Formula	System	Method	Remark	Result
gas-phase silylation Co(tmeda)Cl2 + SiHCl3 → Co(SiCl3)(tmeda)Cl + HCl	tmeda: tetramethylethylenediamine	ωB97X-D3(BJ)	-	reaction entropy ΔSr (298 K, 1 bar) -22.0 J/(mol K); change in zero-point energy on reaction -6.4 kJ mol⁻¹
the gas-phase protolysis Ir(acac)3 + CH3OH → Ir(CH3O)(acac)2 + Hacac	Hacac: acetylacetone (enol), acac: acetylacetonate	ωB97X-D3(BJ)	-	reaction entropy ΔSr (298 K, 1 bar) 48.5 J/(mol K); change in zero-point energy on reaction -0.5 kJ mol⁻¹
the gas-phase abstraction NbI5 + CH3 → NbI4 + CH3I	-	ωB97X-D3(BJ)	-	reaction entropy ΔSr (298 K, 1 bar) 8.9 J/(mol K)
gas-phase oxidative addition Ru(CH3)Cp(CO) + CH3CH2I → Ru(C2H5)(CH3)CpI(CO)	-	ωB97X-D3(BJ)	-	reaction entropy ΔSr (298 K, 1 bar) -206.2 J/(mol K); change in zero-point energy on reaction 14.0 kJ mol⁻¹
the gas-phase oxidative addition Ir(EtCp)(CO) + H2O → IrH(EtCp)(OH)(CO)	-	ωB97X-D3(BJ)	-	reaction entropy ΔSr (298 K, 1 bar) -171.1 J/(mol K); change in zero-point energy on reaction 6.4 kJ mol⁻¹
gas-phase ligand exchange NbCp(CO)4 + AlCl3 → NbCl(CO)4 + AlCpCl2	-	ωB97X-D3(BJ)	-	reaction entropy ΔSr (298 K, 1 bar) 19.0 J/(mol K); change in zero-point energy on reaction -1.3 kJ mol⁻¹
gas-phase oxidative addition CuCp + CH4 → CuH(CH3)Cp	-	ωB97X-D3(BJ)	a species has a lower, rearranged form; a species is a high-lying triplet, not what would really form	reaction entropy ΔSr (298 K, 1 bar) -81.6 J/(mol K); change in zero-point energy on reaction -14.6 kJ mol⁻¹
the gas-phase abstraction MoH2(EtCp)2 + OH → MoH(EtCp)2 + H2O	-	ωB97X-D3(BJ)	-	reaction entropy ΔSr (298 K, 1 bar) 7.7 J/(mol K); change in zero-point energy on reaction 8.2 kJ mol⁻¹
the gas-phase ligand exchange VOCl3 + SiH2Cl2 → VH(O)Cl2 + SiHCl3	-	ωB97X-D3(BJ)	-	reaction entropy ΔSr (298 K, 1 bar) 10.3 J/(mol K); change in zero-point energy on reaction -3.1 kJ mol⁻¹
the gas-phase abstraction Nb(CH3O)5 + OH → Nb(CH3O)4(HCHO) + H2O	-	ωB97X-D3(BJ)	-	reaction entropy ΔSr (298 K, 1 bar) 14.7 J/(mol K); change in zero-point energy on reaction -5.3 kJ mol⁻¹
WO2Cl2 + SiF4 → WO2ClF + SiClF3 (gas-phase ligand exchange)	-	ωB97X-D3(BJ)	-	reaction entropy ΔSr (298 K, 1 bar) 18.6 J/(mol K); change in zero-point energy on reaction -1.1 kJ mol⁻¹
silylation channel of the gas-phase Al(CH3)2Cl + Si2Cl6 reaction leading to Al(SiCl3)(CH3)2 + SiCl4	-	ωB97X-D3(BJ)	-	reaction entropy ΔSr (298 K, 1 bar) 2.1 J/(mol K); change in zero-point energy on reaction -0.7 kJ mol⁻¹
ligand swap between (cod)Ru(CH2CHCH2)2 and SiH2Cl2 in the gas phase, forming (cod)Ru(CH2CHCH2)Cl + SiH2ClCH2CHCH2	cod: 1,5-cyclooctadiene	ωB97X-D3(BJ)	-	reaction entropy ΔSr (298 K, 1 bar) 59.0 J/(mol K); change in zero-point energy on reaction -7.0 kJ mol⁻¹
W(CH3)F5 + Al(CH3)3 → W(CH3)2F4 + Al(CH3)2F (gas-phase ligand exchange)	-	ωB97X-D3(BJ)	-	reaction entropy ΔSr (298 K, 1 bar) -5.9 J/(mol K); change in zero-point energy on reaction 5.6 kJ mol⁻¹
abstraction Al(CH3)3(g) + NH2(g) → Al(CH2)(CH3)2(g) + NH3(g)	-	ωB97X-D3(BJ)	-	reaction entropy ΔSr (298 K, 1 bar) 6.3 J/(mol K); change in zero-point energy on reaction 7.6 kJ mol⁻¹
bimolecular gas-phase insertion step SiCl2 + Ta(CH3)3Cl2 → Ta(SiCl2CH3)(CH3)2Cl2	-	ωB97X-D3(BJ)	-	reaction entropy ΔSr (298 K, 1 bar) -170.4 J/(mol K); change in zero-point energy on reaction 9.8 kJ mol⁻¹